First-principles data

* TiO(SO4)·H2O (space group P212121): r2SCAN meta-GGA electrons per atom (filled shells, Ti 3d) 1.9, band centre from the valence band top (filled shells, Ti 3d) -3.32 eV, electrons per atom (filled shells, H 1s) 0.3, band centre from the valence band top (filled shells, H 1s) -7.26 eV, electrons per atom (filled shells, S 3p) 1.2, band centre from the valence band top (filled shells, S 3p) -6.24 eV
* C14 Os2Y: r2SCAN meta-GGA elastic constant (C11) 296 GPa, elastic constant (C12) 209 GPa, elastic constant (C13) 186 GPa, elastic constant (C33) 276 GPa, elastic constant (C44) 57.0 GPa
* SnAu (space group Fm-3m): r2SCAN meta-GGA (remark: metallic, and in good metals electrons carry most of the heat) bulk over shear modulus 7.04, longitudinal sound speed 2.93 km/s, transverse sound speed 1.01 km/s, mean sound speed 1.15 km/s, Debye temperature 120 K, minimum lattice thermal conductivity 0.34 W/(m K)
* UK3O4 (space group P2/c): r2SCAN+U shifted to the HSE06 gap refractive index at 589 nm (at 13° from a) 1.76, refractive index at 589 nm (along b) 1.82, refractive index at 589 nm (at 33° from c) 1.84
* IrLaSb (space group I41md): r2SCAN+rVV10 interband ε2 (0.5 eV) 30, interband ε2 (0.75 eV) 24, interband ε2 (1 eV) 21, interband ε2 (1.25 eV) 27, interband ε2 (1.5 eV) 21, interband ε2 (2 eV) 18
* MgBa2As2 (space group Cmc21): r2SCAN+rVV10 shifted to the HSE06 gap calculated onset above band gap 0.20 eV, onset of direct absorption at 10 per μm 2.30 eV, direct absorption at 589 nm 4.7 per μm, efficiency of an ideal solar cell 0.5 μm thick by direct absorption 24.9 %
* Rb3La3PuS8 (space group R-3m): r2SCAN+rVV10 volume 32 Å³/atom
* Ce2Te4O11 (space group C2/c): r2SCAN+U elastic constant (C44) 35.1 GPa, elastic constant (C55) 38.4 GPa, elastic constant (C66) 39.6 GPa, elastic constant (C15) -16.5 GPa, elastic constant (C25) -11.1 GPa, elastic constant (C35) -18.6 GPa
* AlVNbTi (space group F-43m): r2SCAN meta-GGA volume 16 Å³/atom
* TiBr2F (space group Immm): r2SCAN+U+rVV10 mean spins with what they induce (Ti) 1 μB
* K3GeSe3 (space group C2/m): r2SCAN + spin-orbit coupling r2SCAN gap with the coupling 2.31 eV
* Fr3K(SeO3)2 (space group P-3m1): r2SCAN shifted to the HSE06 gap onset of direct absorption at 1 per μm 5.43 eV, calculated onset above band gap 0.05 eV, onset of direct absorption at 10 per μm 5.50 eV, direct absorption at 589 nm 0.00 per μm, efficiency of an ideal solar cell 0.5 μm thick by direct absorption 0.0 %
* CuSb2Xe2F16 (space group P21/c): r2SCAN+U+rVV10 volume 17 Å³/atom
* TiCu2Se3 (space group C2/m): r2SCAN meta-GGA mean Bader charge (Cu) 0.35 e, mean Bader charge (Ti) 1.66 e, mean Bader charge (Se) -0.78 e
* SnNi4Ca (space group F-43m): r2SCAN meta-GGA colour CIELAB (L*) 74, colour CIELAB (a*) 0.00, colour CIELAB (b*) 2, colour CIELAB (C*) 2
* Ir3RhZr2Si4 (space group P-4m2): r2SCAN meta-GGA plasma frequency 3.71 eV, rms Fermi velocity 3.99 ×10⁵ m/s, resistivity times mean free path 16.0 ×10⁻¹⁶ Ω m², lowest plasma frequency 2.50 eV, highest plasma frequency 4.19 eV, resistivity times mean free path along best axis 13.2 ×10⁻¹⁶ Ω m²